Computed values

| Crystal | Space group | System | Method | Result |
|---|---|---|---|---|
| Zr6Ru7Al16 | Fm-3m | (110) surface, ending in half a plane of Al over 2 Zr and, on the other side, ending in half a plane of Al over Zr2Ru3Al8 | r²SCAN | average surface formation energy 2.04 J m-2; mean tensile surface stress averaged over in-plane directions 2.1 N/m |
| (211) ordered Mg$_{0.75}$Cd$_{0.25}$S surface | P$\bar{4}$3m, cubic | half a layer of Mg$_{2}$S$_{2}$ termination above MgCdS$_{2}$ | r²SCAN | average surface formation energy 0.87 J m-2; E$_{SS}$ − E$_{V}$ (filled surface states) 1.79 eV; mean tensile surface stress averaged over in-plane directions -0.1 N/m |
| AuTaTe₅(041) | Cmcm, No. 63 | top layer Te (out of TaTe), then Te, Au, Te, Te, Ta (out of TaTe) and AuTe₂ and, on the other side, top layer Te (out of TaTe), then Te, Te, Te, Ta (out of TaTe) and AuTe₂ | r2SCAN+rVV10 | average surface formation energy 0.30 J m-2; mean tensile surface stress averaged over in-plane directions 0.1 N/m |
| Ca2FeGaO5 | Pnma | (010) surface, ending in half a plane of O over Fe and, on the other side, ending in half a plane of O over Ca | r2SCAN+U | average surface formation energy 1.71 J m-2; E$_{SS}$ − E$_{V}$ (filled surface states) 0.34 eV; lowest empty surface level below the bottom of the conduction band 1.34 eV; mean tensile surface stress averaged over in-plane directions 1.0 N/m |
| (110) Rh$_{3}$YSi$_{2}$ surface | Imma, orthorhombic | half a layer of Si termination above Rh | r²SCAN | average surface formation energy 2.17 J m-2; mean tensile surface stress averaged over in-plane directions 1.2 N/m |
| (101) ordered Sn$_{0.75}$Ge$_{0.25}$ surface | P$\bar{4}$m2, tetragonal | SnGe termination above Sn and, on the other side, Sn termination above Sn and SnGe | r²SCAN | average surface formation energy 0.71 J m-2; mean tensile surface stress averaged over in-plane directions 0.4 N/m |
| MoP2 | Cmc21 | (021) surface, ending in P over P and Mo | r²SCAN | average surface formation energy 1.71 J m-2; mean tensile surface stress averaged over in-plane directions 4.3 N/m |
| Zr3NiIr2GaAl2 | Amm2 | (011) surface, ending in Ga over ZrNiAl and, on the other side, ending in Ir over Zr | r²SCAN | average surface formation energy 2.10 J m-2; mean tensile surface stress averaged over in-plane directions 0.3 N/m |
| (031) Ir$_{3}$Mo$_{2}$B$_{5}$ surface | Imm2, orthorhombic | half a layer of B termination above Mo and, on the other side, half a layer of B termination above Ir | r²SCAN | average surface formation energy 3.21 J m-2; mean tensile surface stress averaged over in-plane directions 2.5 N/m |
| (100) AgMg$_{2}$Sc surface | F$\bar{4}$3m, cubic | half a layer of MgAg termination above ScMg | r²SCAN | average surface formation energy 1.22 J m-2; mean tensile surface stress averaged over in-plane directions 1.1 N/m |
| (11$\bar{2}$0) Pd$_{2}$IrMg$_{3}$Y$_{3}$ surface | P$\bar{6}$2m, hexagonal | 2 Mg termination above IrPd$_{2}$ and, on the other side, Mg termination above 2 Y | r²SCAN | average surface formation energy 1.08 J m-2; mean tensile surface stress averaged over in-plane directions 1.4 N/m |
| (100) elpasolite cesium silver antimony chloride surface | - | AgSbCl$_{4}$ termination above Cs$_{2}$Cl$_{2}$ and, on the other side, Cs$_{2}$Cl$_{2}$ termination above AgSbCl$_{4}$ | r2SCAN+rVV10 | average surface formation energy 0.27 J m-2; mean tensile surface stress averaged over in-plane directions 0.4 N/m |